First-principles data

Calculations on In₃Ga₂AlSb₆ (Cm) with MACE-MPA-0 (machine-learned potential) yield a volume per atom of 33 Å3/atom.